Computed values

rhombohedral Ni$_2$AgIn$_4$ [R-3m, no. 166] / HSE / calculated E$_g$: 0.00 eV